DFT results

| compound | system | theory | result |
|---|---|---|---|
| product complex of the gas-phase ligand exchange Ru(Me-amd)2(CO)2 + BH3 → RuH(Me-amd)(CO)2 + BH2N(C(CH3)(NCH3))(CH3) | singlet; Me-amd: N,N'-dimethylacetamidinate | ωB97X-D3(BJ) | Ru-N bond length (bond that breaks during the reaction) 2.13 Å; Mayer bond index of the Ru-N bond that the reaction cleaves 0.36; B-H bond length (bond that breaks during the reaction) 4.10 Å; Mayer bond index of the B-H bond that the reaction cleaves 0.02; r(Ru–H) for the bond made in the reaction 1.60 Å; bond order (Mayer) of the Ru–H bond formed on going from reactants to products 0.91 |
| the gas-phase ligand exchange Ru(Me-amd)2(CO)2 + Si2H6 → RuH(Me-amd)(CO)2 + CH3NC(CH3)N(CH3)SiH2SiH3 | Me-amd: N,N'-dimethylacetamidinate | ωB97X-D3(BJ) | length of the first reactant's ruthenium–nitrogen bond undergoing reaction 2.09 Å; Mayer bond order of the first reactant's reacting ruthenium–nitrogen bond 1.02; atomic charge of Ru in the first reactant from Hirshfeld population analysis 0.42 e; r(Si-H) for the reacting bond of reactant 2 1.49 Å; Mayer bond order of the reacting Si-H bond in the second reactant 0.95; Hirshfeld atomic charge of Si at the reaction center in reactant 2 0.2 e |
| product complex of the gas-phase ligand exchange Ru(Me-amd)2(CO)2 + SiH2Cl2 → Ru(Me-amd)Cl(CO)2 + SiH2ClN(C(CH3)(NCH3))(CH3) | singlet; Me-amd: N,N'-dimethylacetamidinate | ωB97X-D3(BJ) | Ru-N bond length (bond that breaks during the reaction) 2.19 Å; Mayer bond index of the Ru-N bond that the reaction cleaves 0.36; Si-Cl bond length (bond that breaks during the reaction) 2.57 Å; Mayer bond index of the Si-Cl bond that the reaction cleaves 0.41; r(Ru–Cl) for the bond made in the reaction 2.41 Å; bond order (Mayer) of the Ru–Cl bond formed on going from reactants to products 0.70 |
| reactant complex of the gas-phase oxygen transfer Ru(C6H6) + N2O → RuO(C6H6) + N2 | triplet state | ωB97X-D3(BJ) | length of the additional Ru-N bond between the two reactants 2.20 Å; Ru–N Mayer BO (additional inter-reactant bond) 0.43; sum of Hirshfeld charges on the atoms of the first reactant 0.39 e; total spin population on the atoms of the first reactant 1.03 |
| gas-phase protolysis Ru(EtCp)2 + N2H4 → Ru(NH2NH)(EtCp) + EtCpH | EtCpH: 1-ethylcyclopentadiene | ωB97X-D3(BJ) | new Ru–N bond length in the first product 1.89 Å; Ru-N Mayer BO (bond formed, product 1) 1.02; Hirshfeld partial charge on the Ru atom of the first product 0.26 e; length of the newly formed H–C bond in the second product 1.11 Å; H–C Mayer bond order in the second product (new bond) 0.92 |
| reactant complex of the gas-phase reaction Ru(cymene) + Si(OH)(NH2)3 → RuH(OSi(NH2)3)(cymene) | triplet; second reactant: a molecular model of a silanol on nitride; surface modeled: silicon nitride; cymene: p-cymene | ωB97X-D3(BJ) | length of the additional Ru-N bond between the two reactants 2.24 Å; Ru–N Mayer BO (additional inter-reactant bond) 0.37; sum of Hirshfeld charges on the atoms of the first reactant -0.07 e; total spin population on the atoms of the first reactant 1.91 |
| transition state of the gas-phase reaction Ru(cyclo[CHCHCHCHN])(EtCp) + Si(NH2)4 → Ru(EtCp)(NH2) + Si(NH2)3(cyclo[NCHCHCHCH]) | singlet path, step 2 of 2; second reactant: a molecular model of an amino group; surface modeled: silicon nitride | ωB97X-D3(BJ) | Ru-N bond length (bond that breaks during the reaction) 2.93 Å; Mayer bond index of the Ru-N bond that the reaction cleaves 0.03; Si-N bond length (bond that breaks during the reaction) 1.81 Å; Mayer bond index of the Si-N bond that the reaction cleaves 0.92; r(Ru–N) for the bond made in the reaction 2.22 Å; bond order (Mayer) of the Ru–N bond formed on going from reactants to products 0.36 |
| gaseous Ru(Me-amd)(CO)2 | name: dicarbonyl(N,N'-dimethylacetamidinato)ruthenium | ωB97X-D3(BJ) | Ru–N interatomic distance (central atom to ligand) 2.110 Å; Ru–C interatomic distance (central atom to ligand) 1.878 Å; θ_C-Ru-C 91 °; smallest C–Ru–N bond angle 103 °; largest C–Ru–N bond angle 166 °; θ_N-Ru-N 62 ° |